Relaxed structures from a DFT study of GaMe3 adsorbed on bare zinc-blende ZnS(110)

They can include metastable forms and reference structures, such as a clean host or a free molecule. Learned potentials proposed many of the starting structures, and made any amorphous part.

A slab (C3GaH9S30Zn30), relaxed in r2SCAN+rVV10 with the first 24 atoms held:
73
Lattice="11.3905 0 0 0 10.7391 0 0 0 29" pbc="T T F"
S 1.899 3.935 5
S 5.695 3.935 5.001
S 9.492 3.935 5
S 1.899 9.304 5
S 5.695 9.304 5.001
S 9.492 9.304 5
Zn 0 5.002 5.55
Zn 3.797 5.002 5.551
Zn 7.594 5.002 5.551
Zn 0 10.371 5.551
Zn 3.797 10.371 5.551
Zn 7.594 10.371 5.551
S 0 1.351 7.039
S 3.797 1.351 7.039
S 7.594 1.351 7.039
Zn 1.899 2.704 6.959
Zn 5.695 2.704 6.959
Zn 9.492 2.704 6.959
S 0 6.721 7.039
S 3.797 6.72 7.039
S 7.594 6.72 7.039
Zn 1.899 8.074 6.959
Zn 5.695 8.073 6.959
Zn 9.492 8.074 6.959
Zn 0.008 0.001 8.931
Zn 3.798 0.006 8.936
Zn 7.588 0.001 8.931
S 1.903 4.004 8.93
S 5.693 4.003 8.931
S 9.493 4.003 8.924
Zn 0.004 5.358 8.932
Zn 3.798 5.371 8.938
Zn 7.592 5.357 8.933
S 1.903 9.375 8.935
S 5.694 9.374 8.935
S 9.493 9.382 8.928
S -0.001 1.365 10.817
S 3.799 1.37 10.821
S 7.599 1.364 10.817
S 0.007 6.701 10.82
S 3.799 6.718 10.839
S 7.591 6.701 10.821
Zn 9.494 8.023 10.842
Zn 1.893 2.732 10.918
Zn 5.705 2.732 10.918
Zn 9.494 2.741 10.909
Zn 1.894 8.063 10.897
Zn 5.704 8.063 10.897
Zn 3.8 5 12.34
Zn 0.059 10.406 12.3
Zn 3.8 10.393 12.294
Zn 7.541 10.405 12.301
Zn 0.007 5.107 12.502
Zn 7.593 5.107 12.502
S 9.495 9.351 12.784
S 1.903 3.934 12.878
S 5.696 3.935 12.879
S 9.495 3.933 12.853
S 1.915 9.305 12.866
S 5.684 9.304 12.866
H 0.093 7.006 13.576
H 7.52 7.007 13.581
C 7.846 6.813 14.611
C 11.157 6.809 14.606
H 8.071 5.754 14.777
H 10.929 5.75 14.769
Ga 9.503 7.875 14.94
H 0.618 7.072 15.237
H 6.996 7.08 15.241
H 8.625 9.973 16.132
H 10.397 9.968 16.125
C 9.51 9.343 16.239
H 9.513 8.944 17.256

A slab (C3GaH9S30Zn30), relaxed in r2SCAN+rVV10 with the first 24 atoms held:
73
Lattice="11.3905 0 0 0 10.7391 0 0 0 29" pbc="T T F"
S 1.899 3.935 5
S 5.695 3.935 5.001
S 9.492 3.935 5
S 1.899 9.304 5
S 5.695 9.304 5.001
S 9.492 9.304 5
Zn 0 5.002 5.55
Zn 3.797 5.002 5.551
Zn 7.594 5.002 5.551
Zn 0 10.371 5.551
Zn 3.797 10.371 5.551
Zn 7.594 10.371 5.551
S 0 1.351 7.039
S 3.797 1.351 7.039
S 7.594 1.351 7.039
Zn 1.899 2.704 6.959
Zn 5.695 2.704 6.959
Zn 9.492 2.704 6.959
S 0 6.721 7.039
S 3.797 6.72 7.039
S 7.594 6.72 7.039
Zn 1.899 8.074 6.959
Zn 5.695 8.073 6.959
Zn 9.492 8.074 6.959
Zn 3.797 0.002 8.938
S 1.901 4.005 8.935
S 5.692 4.004 8.935
S 9.492 4.011 8.928
Zn 0.006 5.371 8.93
Zn 3.797 5.375 8.936
Zn 7.587 5.37 8.931
S 1.902 9.373 8.931
S 5.692 9.373 8.931
S 9.492 9.373 8.924
Zn 0.003 10.727 8.933
Zn 7.591 10.727 8.933
S 0.004 1.331 10.821
S 3.797 1.348 10.84
S 7.589 1.331 10.821
Zn 9.492 2.654 10.843
S 3.797 6.739 10.821
S 7.596 6.733 10.817
S 11.387 6.733 10.817
Zn 1.891 2.693 10.897
Zn 5.702 2.693 10.898
Zn 1.891 8.101 10.918
Zn 5.702 8.101 10.918
Zn 9.492 8.11 10.909
Zn 0.055 5.035 12.301
Zn 3.797 5.023 12.295
Zn 7.537 5.035 12.301
Zn 3.796 10.369 12.34
Zn 0.004 10.475 12.502
Zn 7.589 10.475 12.502
S 9.491 3.98 12.786
S 1.912 3.935 12.867
S 5.681 3.934 12.867
S 1.9 9.303 12.878
S 5.692 9.303 12.878
S 9.492 9.302 12.854
H 0.081 1.635 13.578
H 7.51 1.632 13.577
C 7.835 1.437 14.608
C 11.148 1.442 14.611
H 8.062 0.377 14.773
H 10.926 0.383 14.779
Ga 9.489 2.501 14.942
H 0.608 1.713 15.237
H 6.984 1.702 15.237
H 8.593 4.591 16.134
H 10.365 4.598 16.139
C 9.482 3.966 16.244
H 9.48 3.564 17.261

A slab (C3GaH9S30Zn30), relaxed in r2SCAN+rVV10 with the first 24 atoms held:
73
Lattice="11.3905 0 0 0 10.7391 0 0 0 29" pbc="T T F"
S 1.899 3.935 5
S 5.695 3.935 5.001
S 9.492 3.935 5
S 1.899 9.304 5
S 5.695 9.304 5.001
S 9.492 9.304 5
Zn 0 5.002 5.55
Zn 3.797 5.002 5.551
Zn 7.594 5.002 5.551
Zn 0 10.371 5.551
Zn 3.797 10.371 5.551
Zn 7.594 10.371 5.551
S 0 1.351 7.039
S 3.797 1.351 7.039
S 7.594 1.351 7.039
Zn 1.899 2.704 6.959
Zn 5.695 2.704 6.959
Zn 9.492 2.704 6.959
S 0 6.721 7.039
S 3.797 6.72 7.039
S 7.594 6.72 7.039
Zn 1.899 8.074 6.959
Zn 5.695 8.073 6.959
Zn 9.492 8.074 6.959
Zn 7.597 0.003 8.933
S 1.898 4.017 8.918
S 5.696 4.009 8.931
S 9.49 4.01 8.926
Zn 3.803 5.374 8.937
Zn 7.594 5.375 8.939
S 1.902 9.373 8.933
S 5.702 9.373 8.933
S 9.489 9.369 8.93
Zn 3.804 10.732 8.929
Zn 11.387 10.724 8.92
Zn 11.383 5.375 8.953
S 11.373 1.343 10.808
S 3.8 1.355 10.818
S 7.604 1.368 10.815
Zn 1.875 2.663 10.818
S 0.004 6.704 10.844
S 3.799 6.732 10.824
S 7.6 6.717 10.841
Zn 5.701 2.712 10.9
Zn 9.508 2.743 10.908
Zn 1.881 8.069 10.902
Zn 5.703 8.074 10.906
Zn 9.509 8.065 10.897
Zn 7.626 4.991 12.33
Zn 3.792 10.376 12.302
Zn 7.58 10.391 12.293
Zn 11.38 10.378 12.302
Zn 3.847 5.052 12.358
Zn 11.382 5.242 12.65
S 1.923 3.925 12.768
S 9.478 9.322 12.85
S 5.719 3.926 12.865
S 9.521 3.929 12.867
S 1.889 9.319 12.861
S 5.691 9.316 12.863
H 10.925 7.077 13.767
H 3.369 6.885 13.944
C 11.293 6.435 14.579
Ga 1.579 5.259 14.93
C 3.256 6.292 14.861
H 4.132 5.654 15.004
H 10.429 6 15.082
H 0.335 7.199 15.239
H 3.265 7.029 15.67
H 0.286 3.283 15.865
C 1.131 3.871 16.225
H 1.976 3.203 16.392
H 0.852 4.318 17.182

The free adsorbate (C3GaH9), relaxed in r2SCAN+rVV10:
13
C3GaH9
Ga 0.004 -0.001 0.006
C -1.688 -0.802 -0.575
H -2.435 -0.766 0.22
H -1.578 -1.834 -0.908
H -2.092 -0.222 -1.41
C -0.009 1.668 1.033
H 0.804 2.331 0.731
H 0.149 1.436 2.09
H -0.954 2.206 0.952
C 1.702 -0.867 -0.451
H 2.561 -0.401 0.03
H 1.681 -1.926 -0.184
H 1.855 -0.822 -1.533
